Simulation summary

Calculations on the gas-phase dissociative electron attachment e⁻ + W(O)Me2 → WMe2 + O⁻ with PBE0-D3(BJ)//ωB97X-D3(BJ) (remark: not checked against measurements; a ground state's spin is unsure) yield a thermochemical threshold energy at 0 K of 6.09 eV. Calculations on the gas-phase dissociative electron attachment e⁻ + 1,3-C4F6 → CF2CFCCF2⁻ + F (parent molecule: hexafluoro-1,3-butadiene) with PBE0-D3(BJ)//ωB97X-D3(BJ) (remark: not checked against measurements) yield a thermochemical threshold energy at 0 K of 2.35 eV. With ωB97M-V//ωB97X-D3(BJ), we obtain for the gas-phase ion-pair formation e⁻ + Hf(OH)4 → Hf(OH)3⁺ + OH⁻ + e⁻ (remark: not checked against measurements) a thermochemical threshold energy at 0 K of 10.33 eV. With B2GP-PLYP-D3(BJ)//ωB97X-D3(BJ), we obtain for the gas-phase dissociative electron attachment e⁻ + ZnMeEt → ZnMe + C2H5⁻ (remark: not checked against measurements) a thermochemical threshold energy at 0 K of 3.16 eV. With ωB97M-V//ωB97X-D3(BJ), we obtain for the gas-phase dissociative ionization e⁻ + Sn(NEtMe) → Sn + NEtMe⁺ (rearranged) + 2 e⁻ (remark: not checked against measurements; an atom's spin-orbit lowering may be too small) a thermochemical threshold energy at 0 K of 7.62 eV. With B2GP-PLYP-D3(BJ)//ωB97X-D3(BJ), we obtain for the gas-phase dissociative electron attachment e⁻ + BMe2(OtBu) → BMe(OtBu)⁻ + CH3 (remark: not checked against measurements) a thermochemical threshold energy at 0 K of 4.14 eV. With B2GP-PLYP-D3(BJ)//ωB97X-D3(BJ), we obtain for the gas-phase ion-pair formation e⁻ + WF4(NH2) → WF4⁺ + NH2⁻ + e⁻ (remark: not checked against measurements) a thermochemical threshold energy at 0 K of 11.97 eV. Calculations on the gas-phase ion-pair formation e⁻ + InMe(vinyl) → InMe⁺ + C2H3⁻ + e⁻ with PBE0-D3(BJ)//ωB97X-D3(BJ) (remark: not checked against measurements) yield a thermochemical threshold energy at 0 K of 8.21 eV. With PBE0-D3(BJ)//ωB97X-D3(BJ), we obtain for the reaction Ru(O)H2(g) + e⁻ → RuH2⁺(g, rearranged) + O⁻(g) + e⁻ (remark: not checked against measurements) a thermochemical threshold energy at 0 K of 11.02 eV. With B2GP-PLYP-D3(BJ)//ωB97X-D3(BJ), we obtain for the gas-phase dissociative electron attachment e⁻ + ZnMe2(PMe3) → ZnMe(PMe3)⁻ (as loosely held pieces) + CH3 (remark: not checked against measurements) a thermochemical threshold energy at 0 K of 2.40 eV. Calculations on the gas-phase electron-impact dissociative ionization e + HfClBr2 → HfBr2⁺ + Cl + 2e with B2GP-PLYP-D3(BJ)//ωB97X-D3(BJ) (remark: not checked against measurements) yield a thermochemical threshold energy at 0 K of 12.53 eV. With B2GP-PLYP-D3(BJ)//ωB97X-D3(BJ), we obtain for the gas-phase ion-pair formation e⁻ + Mg(NH2)(OiPr) → Mg(OiPr)⁺ (rearranged) + NH2⁻ + e⁻ (remark: not checked against measurements) a thermochemical threshold energy at 0 K of 10.01 eV. Calculations on the gas-phase dissociative ionization e⁻ + TeMe(NHMe) → TeMe⁺ + NHMe + 2 e⁻ with CCSD(T)//ωB97X-D3(BJ) (remark: not checked against measurements) yield a thermochemical threshold energy at 0 K of 10.30 eV. Calculations on the gas-phase ion-pair formation e⁻ + ZnMe(Me-amd) → ZnMe⁺ + Me-amd⁻ + e⁻ (Me-amd: N,N'-dimethylacetamidinato) with r2SCAN-D4//ωB97X-D3(BJ) (remark: not checked against measurements) yield a thermochemical threshold energy at 0 K of 9.34 eV. Calculations on the SO(OH)⁻ + OH channel of dissociative attachment to SO(OH)2 in the gas phase (parent molecule: sulfurous acid) with PBE0-D3(BJ)//ωB97X-D3(BJ) (remark: not checked against measurements) yield a thermochemical threshold energy at 0 K of 2.13 eV. With ωB97M-V//ωB97X-D3(BJ), we obtain for the electron-induced ion-pair dissociation of gaseous GaCl(NH3) into NH3⁺ and GaCl⁻ (remark: not checked against measurements) a thermochemical threshold energy at 0 K of 10.34 eV. With ωB97M-V//ωB97X-D3(BJ), we obtain for the gas-phase dissociative electron attachment e⁻ + Htriaz → (CH3)2CHNN + NHiPr⁻ (parent molecule: 1,3-diisopropyltriazene) (remark: not checked against measurements) a thermochemical threshold energy at 0 K of 1.28 eV. With B2GP-PLYP-D3(BJ)//ωB97X-D3(BJ), we obtain for the gas-phase dissociative ionization e⁻ + Cu(acac)(PH3) → Cu(acac)⁺ + PH3 + 2 e⁻ (acac: acetylacetonato) (remark: not checked against measurements; the double hybrid and the other functionals disagree) a thermochemical threshold energy at 0 K of 9.91 eV. With PBE0-D3(BJ)//ωB97X-D3(BJ), we obtain for the gas-phase ion-pair dissociation e⁻ + MoF5(NCO) → MoF4(NCO)⁺ + F⁻ + e⁻ (remark: not checked against measurements) a thermochemical threshold energy at 0 K of 9.59 eV. Calculations on the dissociation of an isolated RuH2(CO)4 molecule into RuH(CO)4 and H⁻ upon capture of a free electron with B2GP-PLYP-D3(BJ)//ωB97X-D3(BJ) (remark: not checked against measurements) yield a thermochemical threshold energy at 0 K of 2.49 eV. Calculations on the gas-phase dissociative ionization e⁻ + Hdmae → CH2NMe2⁺ + CH2OH + 2 e⁻ (parent molecule: 2-dimethylaminoethanol) with CCSD(T)//ωB97X-D3(BJ) yield a thermochemical threshold energy at 0 K of 8.87 eV. Calculations on the gas-phase dissociative ionization e⁻ + SH(OiPr) → SH⁺ + OiPr + 2 e⁻ with PBE0-D3(BJ)//ωB97X-D3(BJ) (remark: not checked against measurements) yield a thermochemical threshold energy at 0 K of 12.84 eV. Calculations on the dissociation of an isolated GeClI2 molecule into GeI2 and Cl⁻ upon capture of a free electron with r2SCAN-D4//ωB97X-D3(BJ) (remark: not checked against measurements) yield a thermochemical threshold energy at 0 K of -1.19 eV. With ωB97M-V//ωB97X-D3(BJ), we obtain for the gas-phase dissociative ionization e⁻ + Nb(NtBu)Cl → NbCl + NtBu⁺ (rearranged) + 2 e⁻ (remark: not checked against measurements) a thermochemical threshold energy at 0 K of 11.31 eV.